crystal & case & functional & remark & reaction energy of ligand uptake [eV] \\
\hline
pristine β-Ga$_2$O$_3$(010) & reaction GaCl3* + CO(g) → GaCl3(CO)* at a top Ga atom (originally bonded to 3 O), 1.37 nm² surface cell & r2SCAN+rVV10 & not checked against measurements; a state may be metastable; the surface is metastable, as it has a lower form & 0.17 \\
Al$_2$O$_3$(0001) (α phase, bare surface) & reaction AlCl3(THF)* + THF(g) → AlCl3(THF)2* at a top Al atom (originally bonded to 3 O), 1.37 nm² surface cell & rev-vdW-DF2//r2SCAN+rVV10 & not checked against measurements; a state may be metastable; crowded by its periodic images & -0.83 \\
six-coordinate site of α-AlF$_3$(01-12) & reaction AlH* + F* + SiH4(g) → AlH2* + SiH3F(g) at a top Al atom (originally bonded to 6 F), 1.92 nm² surface cell & ωB97M-V//r2SCAN+rVV10 & not checked against measurements & 1.15 \\
β-ZrF4(100) with one added ZrF4 unit & reaction Zr(tfac)2* + F* + Htfac(g) → Zr(tfac)3* + HF(g) (tfac = trifluoroacetylacetonate) at the added Zr atom (originally bonded to 6 F), 1.54 nm² cell & ωB97M-V//r2SCAN+rVV10 & not checked against measurements; crowded by its periodic images & -0.25 \\
β-ZrF$_4$(100) with one added ZrF$_4$ unit & reaction Zr(OCH3)2* + F* + Si(CH3)3(OCH3)(g) → Zr(OCH3)3* + SiF(CH3)3(g) at the added Zr atom (originally bonded to 6 F), 1.54 nm² surface cell & r2SCAN+rVV10 & not checked against measurements & -0.45 \\
fluorinated (-111) surface of monoclinic ZrO$_2$ with 18.0 F atoms per nm² & reaction Zr(OiPr)3* + F* + iPrOH(g) → Zr(OiPr)4* + HF(g) at a top Zr atom (originally bonded to 6 F; already out on the surface, 6.4 Å from its lattice site), rebuilt surface, 1.33 nm² simulation cell & rev-vdW-DF2//r2SCAN+rVV10 & not checked against measurements; includes a rearrangement of the surface; the surface has many rebuilt forms, and lower ones may exist; the surface is metastable, as it has a lower form & 0.20 \\
(110) surface of ZnF$_2$ & reaction Zn* + F* + CF3COOH(g) → Zn(CF3COO)* + HF(g) at a top Zn atom (originally bonded to 5 F), 1.65 nm² surface cell & ωB97M-V//r2SCAN+rVV10 & not checked against measurements & -0.67 \\
clean (111) surface of bixbyite In$_2$O$_3$ & reaction InCl3(py)* + pyridine(g) → InCl3(py)2* (py = pyridine) at a top In atom (originally bonded to 5 O), 1.78 nm² surface cell & rev-vdW-DF2//r2SCAN+rVV10 & not checked against measurements; a state may be metastable & -1.15 \\
fivefold site of GaF$_3$(01-12) & reaction Ga* + CO(g) → Ga(CO)* at a top Ga atom (originally bonded to 5 F), 2.01 nm² surface cell & r2SCAN+rVV10 & not checked against measurements & -1.00 \\
rutile SnO$_2$(110) fluorinated to a coverage of 9.3 F atoms/nm² & reaction Sn(OCH3)* + F* + Si(CH3)3(OCH3)(g) → Sn(OCH3)2* + SiF(CH3)3(g) at a top Sn atom (originally bonded to 5 O and 1 F), 1.29 nm² surface cell & r2SCAN+rVV10 & not checked against measurements; a state may be metastable; sensitive to the slab's thickness & 1.14 \\
(0001) surface of GaN with an F : top-Ga ratio of 3 : 4 & reaction Ga(NMe2)* + F* + HNMe2(g) → Ga(NMe2)2* + HF(g) at a top Ga atom (originally bonded to 3 N and 3 F), 1.40 nm² surface cell & r2SCAN+rVV10 & not checked against measurements; a state may be metastable; the polar slab has an unscreened field & 0.36 \\
(111) surface of BaF$_2$ & reaction Ba* + F* + H2(g) → BaH* + HF(g) at a top Ba atom (originally bonded to 7 F), 1.48 nm² surface cell & ωB97M-V//r2SCAN+rVV10 & not checked against measurements & 2.38 \\
fluorine-terminated bixbyite-type Y$_2$O$_3$(111) with a F surface density of 3.1 nm⁻² & reaction Y(OCH3)2* + F* + Si(CH3)3(OCH3)(g) → Y(OCH3)3* + SiF(CH3)3(g) at a top Y atom (originally bonded to 3 O and 3 F), 1.94 nm² surface cell & HSE06-D3(BJ)//r2SCAN+rVV10 & not checked against measurements & -0.02 \\
CuCl2(001) & reaction Cu* + Cl* + NH3(g) → Cu(NH2)* + HCl(g) at a top Cu atom (originally bonded to 4 Cl), 1.67 nm² cell & RPBE//r2SCAN+rVV10 & not checked against measurements; a lower magnetic state may exist; its electronic state is in doubt & 0.44 \\